Calculated properties

GaAlO3 (R-3), (0001) surface, d_slab = 13.4 Å / HSE06@PBE / CBM depth below vacuum: 2.60 eV
AgO (P42/mmc), N_O center, 6.25% N doping / r2SCAN / density of electronic states g(E) within roughly 0.4 eV on either side of the Fermi level: 0.468 states/eV per atom
Co3Pt2Ni3 (P4mm) / PBEsol / formation energy from the elements: -0.07 eV/atom
Fe4Ni (I4/m) / EAM (force field) / Voigt–Reuss–Hill shear modulus: 67.39 GPa / E_Hill: 177.6 GPa / second-order elastic constant C11: 257.1 GPa / second-order elastic constant C12: 90.05 GPa / second-order elastic constant C13: 141.3 GPa / second-order elastic constant C33: 200.6 GPa
In2AlAs2Sb (P3m1), (11-20) surface, 8.7 Å film / MS2 (remark: doubtful: it includes the strain energy of another functional's geometry) / E_surf: 0.57 J/m²
Mo3TeSe5, sheet / WC / formation energy from the elements: -0.63 eV/atom
ZrTi2VC2N2 (P2/m) / PBE / mean atomic volume: 10.3 Å3/atom
hcp Tc (P63/mmc), (10-10) surface, d_slab = 9.4 Å / MACE-MPA-0 (machine-learned potential) / E_surf: 2.69 J/m²
vacancy-ordered double perovskite Rb2SnBr6 (Fm-3m), (111) surface, d_slab = 18.4 Å / HSE06@PBE / CBM depth below vacuum: 4.67 eV
BiSbSeTe2 (Pm), two-dimensional crystal, 2 monolayers / r2SCAN+D3(BJ) (remark: doubtful) / CBM depth below vacuum: 4.39 eV
TiSi (Cmmm), (010) surface, 6.2 Å film / PET-OMat-S (machine-learned potential) / E_surf: 1.02 J/m²
Ge2SbGaTe5 (P3m1), neutral Sb vacancy, 36-atom cell, from the pure elements / SevenNet-0 (machine-learned potential) (remark: doubtful: it includes the strain energy of another functional's geometry) / E_f: 0.79 eV
GaAl2P2Sb (P3m1), Sb_Ga^× center, 24-atom supercell / PBEsol / mean outward NN displacement Δr around the defect: 0.212 Å / largest atomic shift in the host crystal: 0.272 Å
PbSi2C3 (Imm2), Ge substituting for Si, 1 in 10 / PBE / substitution energy: 1.26 eV
RhCo (Amm2), (010) surface, d_slab = 3.7 Å / r2SCAN / net spin moment: 1.64 μB/atom
HfTi2Nb2N5 (C2/m), v_N^× center (next to 2 Hf, 1 Nb and 3 Ti), 30-atom supercell, elemental reference states / MACE-MPA-0 (machine-learned potential) / E_f: 2.45 eV